Within PBEsol, the band of the O-H stretch of OH bonded to Si (one mode per cell) at the reacting site after the step O-HfCl3* + iPrOH → O-HfCl2(OiPr)* + HCl (earlier: HfCl4 binds at O-H and loses Cl as HCl) on α-cristobalite SiO2(101) with 4.9 single silanols per nm² (1.6 nm² cell) (remark: not checked against measurements; another conformer than in r2SCAN+rVV10; the product may have lower forms; rough, from few k-points) is found to have an IR intensity per cell summed over both in-plane directions of 410 km/mol.